DFT results

Cu2VO5 [No. 14]; r2SCAN+U+rVV10; net magnetization: 0.00 μB/atom
ZrNbNi6 [No. 187]; PBEsol; net magnetization: 0.00 μB/atom
Cu12As4S13 tennantite; r²SCAN (remark: the magnetic order is undecided); net magnetization: 0.06 μB/atom
Ti2WIn [No. 225]; r²SCAN; net magnetization: 0.00 μB/atom